Task: estimate the PBEsol with spin–orbit coupling result for Sr2NiCuSb2 in P-6m2.
Answer: ħω_max 27 meV